Simulation summary

Ta$_{2}$WMoS$_{8}$ (Cm, #8), biaxially strained by +2.4% in the (001) plane / r²SCAN / computed band gap: 0.0 eV
Sr2RuO4 (Fmmm) / PBEsol (remark: doubtful: it relaxed to a cell whose proportions differ from the given one's by over 8%) / density of states N(E) averaged over approximately E$_{F}$ ± 0.4 eV: 0.459 states/eV per atom